Computed values

SiH₃SiHSiH₃ adsorbate on the Si-terminated (011) surface of PtSi (axis setting b < a < c) precovered with 15.8 Si atoms per nm², supercell area of 1.58 nm²; optB88-vdW//rev-vdW-DF2 (remark: the same calculation in rev-vdW-DF2 missed its lab check on clean surfaces; the surface itself rearranges; the layer rearranges into a lower form than its reference; the search may have missed a lower arrangement of the layer); energy of formation from SiH₄(g) and H₂(g): -1.29 eV; change in adsorbate binding energy from the clean surface (positive = weakened, negative = strengthened): -0.11 eV